When Ca2Pd4Sn3As (space group P-4m2) is calculated with r²SCAN, the width of the photon-energy range with hyperbolic dispersion is 0.00 eV and the avg. Im ε_inter for λ from 800 to 2500 nm is 39.

We ran r²SCAN on Ta6ReTc intermetallic (space group I4/mmm, No. 139) and found that its width of the photon-energy range with hyperbolic dispersion is 0.00 eV and its avg. Im ε_inter for λ from 800 to 2500 nm is 20.

When Mg5Au4Ge (magnesium gold germanide) (space group P4/mmm, No. 123) is calculated with r²SCAN, the width of the photon-energy range with hyperbolic dispersion is 0.00 eV and the avg. Im ε_inter for λ from 800 to 2500 nm is 40.

When CaMg2In8 intermetallic (space group C2/m, No. 12) is calculated with r²SCAN, the width of the photon-energy range with hyperbolic dispersion is 0.00 eV and the avg. Im ε_inter for λ from 800 to 2500 nm is 86.

We ran r²SCAN on La2PdCu3Zn4 intermetallic (space group P-4m2, No. 115) and found that its width of the photon-energy range with hyperbolic dispersion is 0.00 eV and its avg. Im ε_inter for λ from 800 to 2500 nm is 53.

When Mg3Cu2AgIn3 (space group P-62m) is calculated with r²SCAN, the width of the photon-energy range with hyperbolic dispersion is 0.00 eV and the avg. Im ε_inter for λ from 800 to 2500 nm is 54.

We ran r²SCAN on HfRhGa2 (space group Cmcm) and found that its width of the photon-energy range with hyperbolic dispersion is 0.00 eV and its avg. Im ε_inter for λ from 800 to 2500 nm is 25.

When Hf3Au4Al2 intermetallic (space group C2/m, No. 12) is calculated with r²SCAN, the width of the photon-energy range with hyperbolic dispersion is 0.00 eV and the avg. Im ε_inter for λ from 800 to 2500 nm is 26.

We ran r²SCAN on Ca5Mg4Ga (space group P4/mmm) and found that its width of the photon-energy range with hyperbolic dispersion is 0.00 eV and its avg. Im ε_inter for λ from 800 to 2500 nm is 14.

We ran r²SCAN on Sc3PtGa3 (space group C2/m) and found that its width of the photon-energy range with hyperbolic dispersion is 0.00 eV and its avg. Im ε_inter for λ from 800 to 2500 nm is 37.

When Cu2SeCl2 (space group C2/c) is calculated with r²SCAN, the width of the photon-energy range with hyperbolic dispersion is 0.11 eV and the avg. Im ε_inter for λ from 800 to 2500 nm is 16.

When Au8AlSn2 intermetallic (space group C2/m, No. 12) is calculated with r²SCAN, the width of the photon-energy range with hyperbolic dispersion is 0.00 eV and the avg. Im ε_inter for λ from 800 to 2500 nm is 54.

We ran r2SCAN+rVV10 on Au2Bi2Sb (space group R-3m) and found that its width of the photon-energy range with hyperbolic dispersion is 0.00 eV and its avg. Im ε_inter for λ from 800 to 2500 nm is 67.

We ran r2SCAN+rVV10 on Ag2AsTeS4 (space group P1, No. 1) and found that its width of the photon-energy range with hyperbolic dispersion is 0.40 eV and its avg. Im ε_inter for λ from 800 to 2500 nm is 3.4.

We ran r²SCAN on NiPd2Sb4 (nickel palladium antimonide) (space group C2/m, No. 12) and found that its width of the photon-energy range with hyperbolic dispersion is 0.00 eV and its avg. Im ε_inter for λ from 800 to 2500 nm is 47.

When Ca2Pt5Si2 (calcium platinum silicide) (space group P4/mmm, No. 123) is calculated with r²SCAN, the width of the photon-energy range with hyperbolic dispersion is 0.00 eV and the avg. Im ε_inter for λ from 800 to 2500 nm is 40.

We ran r²SCAN on EuAuIn (space group Pnma) and found that its width of the photon-energy range with hyperbolic dispersion is 0.00 eV and its avg. Im ε_inter for λ from 800 to 2500 nm is 42.

When Mg14ZnAl (space group P4/mmm) is calculated with r²SCAN, the width of the photon-energy range with hyperbolic dispersion is 0.00 eV and the avg. Im ε_inter for λ from 800 to 2500 nm is 62.

When Na2PdAuIn4 intermetallic (space group Amm2, No. 38) is calculated with r²SCAN, the width of the photon-energy range with hyperbolic dispersion is 0.00 eV and the avg. Im ε_inter for λ from 800 to 2500 nm is 38.

When La2IrGa7 intermetallic (space group P-4m2, No. 115) is calculated with r²SCAN, the width of the photon-energy range with hyperbolic dispersion is 0.00 eV and the avg. Im ε_inter for λ from 800 to 2500 nm is 42.

When Sr2Pt2GaAl intermetallic (space group Ibam, No. 72) is calculated with r²SCAN, the width of the photon-energy range with hyperbolic dispersion is 0.66 eV and the avg. Im ε_inter for λ from 800 to 2500 nm is 20.

We ran r²SCAN on Al2Cu2Pd2HfMg (space group P-4m2, No. 115) and found that its width of the photon-energy range with hyperbolic dispersion is 0.00 eV and its avg. Im ε_inter for λ from 800 to 2500 nm is 33.

We ran r²SCAN on TiNb5 intermetallic (space group Cmmm, No. 65) and found that its width of the photon-energy range with hyperbolic dispersion is 0.00 eV and its avg. Im ε_inter for λ from 800 to 2500 nm is 43.

We ran r²SCAN on Y2PdPtIn4 intermetallic (space group Amm2, No. 38) and found that its width of the photon-energy range with hyperbolic dispersion is 0.00 eV and its avg. Im ε_inter for λ from 800 to 2500 nm is 29.